DFT results

| crystal | symmetry | system | method | result |
|---|---|---|---|---|
| beta-silicon nitride | P63/m, No. 176 | Sb_Si defect, 1/12 substitution | PBE | lattice parameter along the a axis 7.763 Å; c lattice constant 2.986 Å; average of the 4 shortest interatomic distances from the doping site 2.051 Å; relative change in mean atomic volume 4.600 % |
| Hf2Sn2S3Se5 | Cm, No. 8 | - | r2SCAN+D3(BJ) | lattice parameter along the a axis 13.78 Å; lattice parameter b 3.737 Å; c lattice constant 12.94 Å; ρ_calc 6.060 g/cm³; mean nearest-neighbour distance 2.608 Å; β (conventional cell) 116.8 deg |